DFT results

DFT (r2SCAN) run on intermetallic Mg₂CuZn₃ in R3̄m finished: volume per atom = 15.3 Å^3/atom
DFT (r2SCAN) run on Np2P2H in Ibam finished: D_calc = 9.50 g cm⁻³, E_hull (compound itself excluded from the hull) = -28 meV atom⁻¹, E_coh = 4.79 eV/atom, total DOS at the Fermi energy = 0.34 per eV per atom